Simulation summary

DFT (PBEsol) predicts that SrAgBi (P-6m2, No. 187) has an E_form of -0.56 eV/atom.
r²SCAN+D3(BJ)-ATM gives YScAl2N4 (C2/m, No. 12) an E_form of -1.63 eV/atom.
AM05 predicts that Al2Sc2Zr (I4/mmm, No. 139) has an E_form of -0.17 eV/atom.
DFT (PBEsol) gives LuSc3Hf2C4 (C2) an E_form of -0.59 eV/atom.
AM05 predicts that CoFePt2 (I-4m2) (remark: not the ground state) has an E_form of -0.04 eV/atom.
rSCAN predicts that Ta4AlSi (I422) has an E_form of -0.41 eV/atom.
HSE06 hybrid DFT predicts that BaPt2In (R-3m, No. 166) has an E_form of -0.81 eV/atom.
RPA@PBEsol predicts that Heusler FeCo2In (Fm-3m) (remark: doubtful: it includes the strain energy of another functional's geometry) has an E_form of 0.00 eV/atom.
When GeTe (R3m) is measured, the formation enthalpy is -33.5 kJ/mol. rVV10 gives cubic germanium monotelluride (Fm-3m, No. 225) an E_form of -0.10 eV/atom.
MS-PBEl predicts that PtTe3 (P4/mmm, No. 123) has an E_form of 0.06 eV/atom.
HSE06 hybrid DFT predicts that Ti3Ir2PdGaAl2 (Amm2) has an E_form of -0.96 eV/atom.
optB86b-vdW gives Ni3AgAu2In6 (R-3) (remark: doubtful: it includes the strain energy of another functional's geometry) an E_form of -0.12 eV/atom.